Simulation summary

When YCoAl<sub>2</sub> in Cmcm, No. 63 is calculated with LAK, the DOS near E<sub>F</sub> (about ±0.2 eV) is 0.713 states/eV per atom.
When CoIn<sub>2</sub>Cu in P4/mmm, No. 123 is calculated with DFT (r2SCAN) (remark: not the ground state), the DOS near E<sub>F</sub> (about ±0.2 eV) is 0.349 states/eV per atom, the mean Fermi speed is 6.360 10⁵ m/s, the spin polarization near E<sub>F</sub> is -28.73 % and the max. atomic spin moment m<sub>s</sub> is 1.151 μB.
We ran HSE12s on LaNiGe in I4<sub>1</sub>md, No. 109 and found that its DOS near E<sub>F</sub> (about ±0.2 eV) is 0.555 states/eV per atom.
We ran r2SCAN+rVV10 on CsAgAlF<sub>6</sub> in C2, No. 5 and found that its DOS near E<sub>F</sub> (about ±0.2 eV) is 0.619 states/eV per atom.
When TiWAl in Fmm2 is calculated with DFT (r2SCAN), the DOS near E<sub>F</sub> (about ±0.2 eV) is 0.760 states/eV per atom.
When ScPdSi in P6<sub>3</sub>/mmc, No. 194 (on the lattice of LaPdSi) is calculated with DFT (LDA), the DOS near E<sub>F</sub> (about ±0.2 eV) is 0.916 states/eV per atom.
When Fe3Pt3Sb2As in P-6 is calculated with DFT-PBEsol, the DOS near E<sub>F</sub> (about ±0.2 eV) is 0.845 states/eV per atom, the spin polarization near E<sub>F</sub> is -44.12 % and the max. atomic spin moment m<sub>s</sub> is 2.670 μB.
When PtSnS2Te2 in P3m1 is calculated with rVV10 (remark: doubtful: it relaxed to a cell whose proportions differ from the given one's by over 8%), the DOS near E<sub>F</sub> (about ±0.2 eV) is 0.417 states/eV per atom, the VRH shear modulus G is 12.92 GPa, the polycrystalline Young's modulus (Hill) is 35.21 GPa, the single-crystal elastic constant C11 is 84.33 GPa, the single-crystal elastic constant C12 is 48.67 GPa and the single-crystal elastic constant C13 is 31.61 GPa.
We ran hybrid DFT (HSE06) on A15 V<sub>3</sub>Pt (+1.5% uniaxial strain along [110]) and found that its DOS near E<sub>F</sub> (about ±0.2 eV) is 0.929 states/eV per atom, its energy difference ΔE with respect to the unstrained lattice is 2.601 meV per atom and its axial stress under uniaxial loading (tensile positive) is 4.238 GPa.
When TiTaIr<sub>2</sub> in Pm, No. 6 is calculated with hybrid DFT (HSE06), the DOS near E<sub>F</sub> (about ±0.2 eV) is 0.401 states/eV per atom and the mean Fermi speed is 4.670 10⁵ m/s.
When Ti<sub>2</sub>NbCu in Fm-3m, No. 225 is calculated with DFT-PBEsol, the DOS near E<sub>F</sub> (about ±0.2 eV) is 0.905 states/eV per atom, the mean Fermi speed is 2.761 10⁵ m/s, the VRH shear modulus G is 60.68 GPa, the polycrystalline Young's modulus (Hill) is 159.9 GPa, the single-crystal elastic constant C11 is 209.2 GPa and the single-crystal elastic constant C12 is 114.2 GPa.
We ran hybrid DFT (HSE06) on YZrAl<sub>6</sub> in P-6m2, No. 187 and found that its DOS near E<sub>F</sub> (about ±0.2 eV) is 0.158 states/eV per atom.